Computed values

| Compound | System | Functional | Remark | C_Q(⁶⁷Zn) [MHz] |
|---|---|---|---|---|
| low-density amorphous InGaZnO4 (5.24 g/cm³) | Zn atom (bonded to 4 O; 3.35 Å from the defect) at an O vacancy holding one H (charge +1; as H on metal; the missing O was bonded to 1 In, 1 Ga and 1 Zn; nearest metals Ga at 1.5 Å, Zn at 2.4 Å, In at 3.3 Å, Zn at 3.4 Å and Zn at 3.4 Å) | LAK on r²SCAN geometries | such values missed their lab check; a learned potential made the glass | -21.4 |